Computed values

Compound & System & Method & Remark & Surface reaction energy ΔE, each adsorbate in its own cell [eV] \\
\hline
bond-breaking step H₂O₂* → OOH* + H* on oxygen-precovered rhodium (111), 11.9 O nm⁻² & 1.01 nm² cell & r2SCAN+rVV10//rev-vdW-DF2 & not checked against measurements; the layer rearranges into a higher form than its reference, and a lower one may exist; an adsorbed state may be short-lived; the slab's lower magnetic state isn't used & 0.94 \\
reaction (Cp)* → cyclo[CCHCHCHCH]* + H* on Al-terminated D023-ZrAl3(110) & - & rev-vdW-DF2 & not checked against measurements & 0.28 \\
CH₃NH* → CH₃N* + H* step on the (001) face of Al/Cu-terminated η2-CuAl, indexed with b < c < a & - & RPBE//rev-vdW-DF2 & not checked against measurements & 0.74 \\
BH₃ + Cl → BH₂ + HCl reaction with all species adsorbed on W(110) & - & RPBE//rev-vdW-DF2 & not checked against measurements & 1.92 \\